Computed values

Calculations on a Bi_{Si} center in calcium silicon nitride (space group I-42d) (1/16 substitution) with DFT (r2SCAN) yield a substitution energy E_sub of 7.43 eV.

With PET-MAD-S 1.6 (machine-learned potential), we obtain for a Cd_{Pd} center in LaPd2Ge (space group Pnma) (1/16 substitution) a substitution energy E_sub of 1.22 eV.